| crystal | space group | system | theory | remark | result |
|---|---|---|---|---|---|
| CaF2 | Fm-3m | Hf on Ca's site | hybrid DFT (HSE06) | spin-orbit coupling matters here, and is left out; less sure for a partly filled d or f shell; a charge may not be stable; the host's gap may be too narrow | (+/0) charge transition level above the VBM 8.35 eV; (+/0) charge transition level below the CBM 1.09 eV; (0/-) charge transition level above the VBM 8.36 eV; (0/-) charge transition level below the CBM 1.08 eV |
| gas-phase oxidative addition Mo(CH2CHCH2)Cp(CO) + H2O → MoH(CH2CHCH2)Cp(OH)(CO) | - | - | ωB97X-D3(BJ) | - | net charge on the Mo atom in reactant 1 by Hirshfeld partitioning 0.43 e; reacting O-H bond distance in reactant 2 0.96 Å; Mayer bond order (MBO) of the reactive O–H bond in the second reactant 1.00; O Hirshfeld charge (reactant 2) -0.33 e |
| cubic RhBe | Pm-3m, no. 221 | r2SCAN structure | LAK + Boltzmann transport with a constant mean free path | not checked against measurements | transverse orbital magnetoresistance ratio averaged over three axes for field times mean free path of 100 T nm 0.21 %; transverse orbital magnetoresistance ratio averaged over three axes for field times mean free path of 1000 T nm 9.7 %; orbital Δρ_∥/ρ_0 averaged over three axes at Bℓ = 100 T·nm 0.050 %; orbital Δρ_∥/ρ_0 averaged over three axes at Bℓ = 1000 T·nm 1.7 % |
| substrate-free Hf0.5Zr0.5O2 film 8 cation layers thick, cut parallel to the (-111) plane of the monoclinic P21/c crystal | - | Hf and Zr in alternate planes, in-plane lattice relaxed, with areas as cut, bare | r2SCAN+rVV10 | not checked against measurements; the k-mesh can miss a band edge | χ (from bulk CBM, face with higher E_vac) 2.98 eV; EA (bulk band edge, lower-vacuum-level surface) 2.93 eV |
| two-atom system of uncharged Be and Ne in free space | - | lowest electronic state found, relative to the separate atoms | scalar-relativistic PBE0 | not checked against measurements | two-body interaction energy at 0.6 Å separation 81.69 eV; two-body interaction energy at 0.7 Å separation 46.07 eV; two-body interaction energy at 0.8 Å separation 26.26 eV; two-body interaction energy at 0.9 Å separation 15.26 eV; two-body interaction energy at 1 Å separation 9.141 eV; two-body interaction energy at 1.1 Å separation 5.718 eV |
| the gas-phase dissociation HfHCl2 → HfHCl + Cl | - | - | B2GP-PLYP-D3(BJ)//ωB97X-D3(BJ) | not checked against measurements | bond dissociation energy at 0 K 5.44 eV |
| quartz (SiO2) | P3_221, no. 154 | F-on-O substitution adjacent to a Ge-on-Si substitution, charge -1, atom: F with 1 Si at 1.69 Å, part of the defect | r2SCAN ΔSCF | such values missed their lab check, which had only other elements | F 1s core-level binding energy shift relative to substitutional F on the O site in charge state +1 -6.60 eV; initial-state contribution to the F 1s core-level shift relative to substitutional F on the O site in charge state +1 -6.20 eV; final-state screening term in ΔE_B(F 1s) relative to F_O(q = +1) -0.40 eV |
| Sr3Sn2O7 in the Ruddlesden-Popper structure | - | stress-free, space group Cmc21, the ideal Ruddlesden-Popper cell's axes a ≤ b | r2SCAN+rVV10 | this method missed its lab check | soft-mode wavenumber along a 135 cm-1; soft-mode frequency along the b axis 135 cm-1; polar soft-mode frequency ω_SM along c 159 cm-1; soft-mode fraction of the ionic dielectric constant along a 0.23; proportion of the ionic dielectric response along b arising from the soft phonon 0.23; soft-mode share of the c-axis lattice permittivity 0.18 |